HSE06 on r²SCAN geometries gives an O atom (bonded to 2 Ga and 1 Zn; 3.20 Å from the defect) at interstitial H (charge -1; as a hydroxyl; nearest metals Zn at 2.5 Å, Zn at 2.5 Å, Ga at 2.7 Å, In at 2.9 Å and Ga at 3.0 Å) in amorphous InGaZnO4 (a-InGaZnO4) (remark: such values missed their lab check; a learned potential made the glass; it may ionize in a larger cell; metals trap two of the electrons, and in HSE06 such forms are almost never as stable as charge +1) a ¹⁷O quadrupole coupling C_Q (eQV_zz/h) of 5.24 MHz.
HSE06 on r²SCAN geometries predicts that an O atom (bonded to 3 In and 1 Zn; 3.22 Å from the defect) at interstitial H (charge +1; as a hydroxyl; nearest metals Ga at 2.4 Å, In at 2.7 Å, In at 2.7 Å, Ga at 2.9 Å and Ga at 3.1 Å) in amorphous In-Ga-Zn oxide (In:Ga:Zn = 4:1:1) (remark: such values missed their lab check; a learned potential made the glass) has a ¹⁷O quadrupole coupling C_Q (eQV_zz/h) of 3.20 MHz.
r2SCAN predicts that an O atom (neighbours Ga at 1.87 Å (which has 4 O), Ga at 1.92 Å (3 O), In at 2.09 Å (5 O); 2.3 Å from the defect) at an O vacancy (charge 0; the missing O was bonded to 1 In, 1 Ga and 1 Zn; nearest metals Ga at 1.4 Å, Zn at 1.6 Å, In at 2.4 Å, Ga at 3.1 Å and In at 3.4 Å) in a-InGaZnO (In:Ga:Zn = 1:3:2) (remark: such values missed their lab check; a learned potential made the glass) has a ¹⁷O quadrupole coupling C_Q (eQV_zz/h) of 6.15 MHz and an EFG asymmetry parameter η of 0.19.
r²SCAN with semicore states gives an O atom (bonded to 1 Ga and 3 Zn at 1.87 to 2.06 Å) in a-InGaZnO (In:Ga:Zn = 1:1:4) (defect-free quenched configuration #2) (remark: such values missed their lab check; a learned potential made the glass) a ¹⁷O quadrupole coupling C_Q (eQV_zz/h) of -2.79 MHz.
HSE06 on r²SCAN geometries gives an O atom (bonded to 2 In and 1 Ga; 2.92 Å from the defect) at an O vacancy holding one H (charge -1; as H on metal; the missing O was bonded to 4 In; nearest metals In at 2.1 Å, In at 2.3 Å, In at 2.3 Å, In at 2.6 Å and Ga at 3.1 Å) in amorphous ternary oxide containing indium and gallium in a mole ratio of 1 to 1 (remark: such values missed their lab check; a learned potential made the glass; it may ionize in a larger cell; metals trap two of the electrons, and in HSE06 such forms are almost never as stable as charge +1; the sign means little, as η is near 1) a ¹⁷O quadrupole coupling C_Q (eQV_zz/h) of -3.32 MHz.
r2SCAN gives an O atom (bonded to 3 In and 1 Ga; to 2 In and 1 Ga without the defect; 3.18 Å from the defect) at an O vacancy holding two H (charge 0; as two H on metals; the missing O was bonded to 1 In, 1 Ga and 2 Zn; nearest metals Ga at 1.8 Å, Zn at 1.8 Å, Zn at 2.5 Å, In at 2.9 Å and Zn at 3.5 Å) in a-InGaZnO (In:Ga:Zn = 1:3:6) (remark: such values missed their lab check; a learned potential made the glass; includes a lasting rearrangement of the glass) a ¹⁷O quadrupole coupling C_Q (eQV_zz/h) of 1.48 MHz and an EFG asymmetry parameter η of 0.07.
LAK on r²SCAN geometries gives an O atom (bonded to 2 In and 1 Ga at 1.84 to 2.11 Å) in amorphous ternary oxide containing indium and gallium in a mole ratio of 1 to 5 (defect-free quenched configuration #1) (remark: such values missed their lab check; a learned potential made the glass) a ¹⁷O quadrupole coupling C_Q (eQV_zz/h) of 5.37 MHz.
r2SCAN predicts that an O atom (neighbours Ga at 1.91 Å (which has 4 O), In at 2.16 Å (5 O), In at 2.18 Å (6 O), In at 2.33 Å (6 O); 2.5 Å from the defect) at an O vacancy (charge 0; the missing O was bonded to 3 In and 1 Ga; nearest metals In at 2.1 Å, In at 2.1 Å, Ga at 2.2 Å, In at 2.4 Å and In at 2.6 Å) in amorphous In-Ga-Zn oxide (In:Ga:Zn = 3:1:1) (remark: such values missed their lab check; a learned potential made the glass; it may ionize in a larger cell) has a ¹⁷O quadrupole coupling C_Q (eQV_zz/h) of 2.32 MHz and an EFG asymmetry parameter η of 0.47.
LAK on r²SCAN geometries gives an O atom (bonded to 3 In; 2.63 Å from the defect) at an O vacancy holding one H (charge +1; as H on metal; the missing O was bonded to 4 In; nearest metals In at 2.2 Å, In at 2.2 Å, In at 2.5 Å, In at 3.1 Å and Zn at 3.4 Å) in a-InGaZnO (In:Ga:Zn = 10:1:1) (remark: such values missed their lab check; a learned potential made the glass) a ¹⁷O quadrupole coupling C_Q (eQV_zz/h) of 4.01 MHz.
LAK on r²SCAN geometries predicts that an O atom (bonded to 3 In and 1 Zn at 2.00 to 2.24 Å) in a-InGaZnO (In:Ga:Zn = 3:1:2) (defect-free quenched configuration #5) (remark: such values missed their lab check; a learned potential made the glass) has a ¹⁷O quadrupole coupling C_Q (eQV_zz/h) of 1.56 MHz.
LAK on r²SCAN geometries gives an O atom (bonded to 4 In; 2.71 Å from the defect) at an O vacancy holding two H (charge 0; as two H on metals; the missing O was bonded to 4 In; nearest metals In at 1.8 Å, In at 2.4 Å, In at 2.5 Å, In at 3.1 Å and In at 3.7 Å) in amorphous In2O3 (remark: such values missed their lab check; a learned potential made the glass) a ¹⁷O quadrupole coupling C_Q (eQV_zz/h) of 2.74 MHz.
LAK on r²SCAN geometries predicts that an O atom (bonded to 3 Ga at 1.79 to 1.93 Å) in amorphous Ga2O3 (a-Ga2O3) (defect-free quenched configuration #2) (remark: such values missed their lab check; a learned potential made the glass) has a ¹⁷O quadrupole coupling C_Q (eQV_zz/h) of 3.91 MHz.
r2SCAN gives an O atom (bonded to 1 Ga and 2 Zn; 3.43 Å from the defect) at interstitial H (charge -1; as a hydroxyl; nearest metals Zn at 2.2 Å, Ga at 2.3 Å, Zn at 2.5 Å, Zn at 2.6 Å and Zn at 2.7 Å) in amorphous ternary oxide containing gallium and zinc in a mole ratio of 1 to 5 (remark: such values missed their lab check; a learned potential made the glass; metals trap two of the electrons, and in HSE06 such forms are almost never as stable as charge +1; includes a lasting rearrangement of the glass) a ¹⁷O quadrupole coupling C_Q (eQV_zz/h) of 4.07 MHz and an EFG asymmetry parameter η of 0.69.
r2SCAN predicts that an O atom (bonded to 2 In and 1 Ga; to 2 In and 2 Ga without the defect; 2.60 Å from the defect) at an O vacancy holding two H (charge 0; as two H on metals; the missing O was bonded to 1 In, 1 Ga and 1 Zn; nearest metals Zn at 1.5 Å, Ga at 2.0 Å, In at 2.2 Å, Ga at 2.8 Å and Zn at 3.7 Å) in a-InGaZnO (In:Ga:Zn = 2:1:1) (remark: such values missed their lab check; a learned potential made the glass; the sign means little, as η is near 1) has a ¹⁷O quadrupole coupling C_Q (eQV_zz/h) of -4.09 MHz and an EFG asymmetry parameter η of 0.96.
r2SCAN gives an O atom (bonded to 2 In and 1 Zn; 2.90 Å from the defect) at an O vacancy holding one H (charge +1; as H on metal; the missing O was bonded to 4 In; nearest metals In at 2.1 Å, In at 2.2 Å, In at 2.6 Å, In at 3.0 Å and In at 3.5 Å) in amorphous ternary oxide containing indium and zinc in a mole ratio of 2 to 1 (remark: such values missed their lab check; a learned potential made the glass) a ¹⁷O quadrupole coupling C_Q (eQV_zz/h) of 5.13 MHz and an EFG asymmetry parameter η of 0.76.
LAK on r²SCAN geometries gives an O atom (bonded to 1 Ga and 2 Zn; 3.55 Å from the defect) at interstitial H (charge -1; as a hydroxyl; nearest metals Ga at 2.3 Å, Zn at 2.5 Å, Zn at 2.8 Å, Zn at 2.9 Å and Zn at 3.0 Å) in amorphous ternary oxide containing gallium and zinc in a mole ratio of 1 to 1 (remark: such values missed their lab check; a learned potential made the glass; metals trap two of the electrons, and in HSE06 such forms are almost never as stable as charge +1; includes a lasting rearrangement of the glass) a ¹⁷O quadrupole coupling C_Q (eQV_zz/h) of 3.87 MHz.